compound  case  theory  share of the named motion in the band [%]
α-cristobalite SiO$_{2}$(101) surface with 4.9 single silanol groups per nm²  band of the bend of OH bonded to Si (mixed with the Si-O stretch of OH bonded to Si; motion of the slab's own bonds; one mode per cell) at the reacting site before the step O-H* + SiH3(NiPr2) → O-SiH3* + HNiPr2, A$_{cell}$ = 1.6 nm²  r²SCAN+rVV10  61